DFT results

With DFT-HSE06, we obtain for the (010) face of Mg<sub>3</sub>Ta<sub>2</sub>O<sub>8</sub> in C2/c (outermost layer 2 Mg, subsurface 2 O, from the bulk band edges) an ionization potential (IP) of 7.97 eV.

With DFT-r2SCAN, we obtain for Pt<sub>3</sub>Sb in I4/mmm a formation enthalpy of -0.19 eV atom⁻¹.

With r²SCAN with HSE06 band edges, we obtain for the V<sub>Se</sub> defect in Ag<sub>2</sub>BeGeSe<sub>4</sub> in I-4 (at the chemical potential limit most favorable to the defect) a formation energy (charge +2, Fermi level at VBM) of 0.98 eV, a formation energy (charge +1, Fermi level at VBM) of 1.19 eV, a formation energy (charge 0, Fermi level at VBM) of 1.58 eV, a formation energy (charge -1, Fermi level at VBM) of 3.18 eV and a formation energy (charge -2, Fermi level at VBM) of 4.51 eV.

With DD-RSH-CAM, we obtain for the Sb<sub>Sn</sub> defect in BaSn(PO<sub>4</sub>)<sub>2</sub> in C2/m a (+/−) transition level above the valence band of 5.88 eV and a (+/−) transition level below the conduction band of 2.63 eV.

Calculations on the K<sub>Ba</sub> defect in BaSrAg<sub>2</sub>Te<sub>2</sub>F<sub>2</sub> in P4mm (at the chemical potential limit most favorable to the defect) with r²SCAN with HSE06 band edges yield a formation energy (charge 0, Fermi level at VBM) of 0.64 eV and a formation energy (charge -1, Fermi level at VBM) of 0.71 eV.

Calculations on the neutral V<sub>La</sub> defect in LaIr<sub>2</sub>Zn<sub>2</sub> in P4/mmm (μ_La at the La-rich limit) with DFT-r2SCAN yield a defect formation energy of 5.29 eV.

With DFT-r2SCAN, we obtain for the (101) face of EuCo<sub>2</sub>As<sub>2</sub> in I4/mmm (outermost layer As, subsurface Co) an outward shift δz of outer As atoms with respect to mid-slab of 0.03 Å.

With r²SCAN+U, we obtain for a disordered solid solution of Ta<sub>2</sub>V<sub>0.75</sub>Ni<sub>0.25</sub>O<sub>6</sub> in P4<sub>2</sub>/mnm an average volume per atom of 11.5 Å^3/atom.